First-principles data

[r2SCAN meta-GGA] Ga2In5Sb3As4 [R3m] (remark: without LO-TO splitting): highest Γ-point phonon frequency = 246 cm⁻¹